Computed values

Task: estimate the LAK with a full core hole on r2SCAN geometries result for an O atom (neighbours Zn at 1.98 Å (which has 4 O), Zn at 2.00 Å (4 O), Zn at 2.03 Å (4 O), Zn at 2.04 Å (4 O)) in amorphous GaZnO_x (Ga/Zn = 1/5) (pristine, quenched model 4, 1 eV broadening, energies calibrated against the measured ZnO peak) (remark: not checked against measurements; a learned potential made the glass).
Answer: X-ray absorption cross-section σ at O K-edge peak 1 of 4 1.34 Mb, maximum cross-section σ_max of O K-edge absorption peak 2 of 4 0.85 Mb, oxygen K-edge X-ray absorption cross section at peak 3 of 4 0.40 Mb and O K-edge absorption cross section at the 4th of 4 peaks 0.40 Mb

Q: What does r2SCAN with a full core hole give for an O atom (neighbours Ga at 1.80 Å (which has 4 O), Ga at 1.81 Å (4 O); 1.99 Å from the defect) at an O vacancy (charge 0; the missing O was bonded to 2 In and 1 Ga; nearest metals In at 1.7 Å, In at 1.7 Å, Ga at 2.6 Å, Ga at 3.1 Å and Ga at 3.3 Å) in amorphous In-Ga oxide (In:Ga = 2:1) (1 eV broadening, energy scale calibrated to ZnO's measured peak) (remark: not checked against measurements; a learned potential made the glass; it may ionize in a larger cell)?
A: The X-ray absorption cross-section σ at O K-edge peak 1 of 3 is 1.03 Mb, the maximum cross-section σ_max of O K-edge absorption peak 2 of 3 is 0.85 Mb and the oxygen K-edge X-ray absorption cross section at peak 3 of 3 is 0.48 Mb.

Task: estimate the r2SCAN with half a core hole result for an O atom (neighbours Ga at 1.81 Å (which has 4 O), Zn at 1.92 Å (4 O), Zn at 1.94 Å (4 O)) in amorphous GaZnO_x (Ga/Zn = 1/2) (pristine, quenched model 1, 1 eV broadening, energies calibrated against the measured ZnO peak) (remark: not checked against measurements; a learned potential made the glass).
Answer: X-ray absorption cross-section σ at O K-edge peak 1 of 3 0.92 Mb, maximum cross-section σ_max of O K-edge absorption peak 2 of 3 1.09 Mb and oxygen K-edge X-ray absorption cross section at peak 3 of 3 0.80 Mb

Q: What does r2SCAN with a full core hole give for an O atom (neighbours Ga at 1.84 Å (which has 4 O), Ga at 1.92 Å (5 O), Ga at 1.97 Å (5 O)) in amorphous GaZnO_x (Ga/Zn = 5/1) (quenched configuration 3, free of defects, after an energy-lowering rearrangement, broadening width 1 eV, measured ZnO peak used as the energy calibration standard) (remark: not checked against measurements; a learned potential made the glass)?
A: The cross-section at the top of the only O K-edge NEXAFS peak is 1.36 Mb.